DFT results

According to r2SCAN meta-GGA, Ga2ZnCuLa in I-4m2 has a modulus of elasticity in shear of 49.1 GPa, a Young's modulus of 124 GPa, a Poisson ratio of 0.26, a density ρ of 7.15 g/cm³, a bulk modulus of 86.5 GPa and an A^U of 0.20. At the r2SCAN meta-GGA level, Pt2TiCa in P4/mmm shows a modulus of elasticity in shear of 37.6 GPa, a Young's modulus of 102 GPa, a Poisson ratio of 0.35, a density ρ of 10.8 g/cm³, a bulk modulus of 116 GPa and an A^U of 0.90. At the r2SCAN meta-GGA level, Co5Nb in F-43m shows a modulus of elasticity in shear of 66.1 GPa, a Young's modulus of 179 GPa, a Poisson ratio of 0.35, a density ρ of 8.94 g/cm³, a bulk modulus of 205 GPa and an A^U of 0.00. At the r2SCAN meta-GGA level, InTi5 in Cmmm shows a modulus of elasticity in shear of 51.0 GPa, a Young's modulus of 132 GPa, a Poisson ratio of 0.30, a density ρ of 5.44 g/cm³, a bulk modulus of 108 GPa and an A^U of 2.9.